transition state of the gas-phase ligand exchange Pt(CH3)2(cod) + SiCl4 → Pt(CH3)(cod)Cl + SiCl3CH3, singlet path; cod: 1,5-cyclooctadiene by ωB97X-D3(BJ) → Pt-C distance (breaking bond) 2.44 Å, Pt-C Mayer bond order (breaking bond) 0.29, Si-Cl distance (breaking bond) 2.36 Å, Si-Cl Mayer bond order (breaking bond) 0.72, Pt-Cl distance (forming bond) 3.46 Å, Pt-Cl Mayer bond order (forming bond) 0.16